| Formula | Symmetry | System | Method | Result |
|---|---|---|---|---|
| SrMgLaIn(110) | #99 | 13.9 Å film | rVV10 | WF 3.38 eV |
| BaIrRhO6 | P312 | neutral F interstitial, 27-atom cell | PBEsol+DMFT | largest long-lived d-shell local moment in the paramagnetic state 0.079 μ_B; maximum short-time (τ = 0) d-shell moment 1.320 μ_B |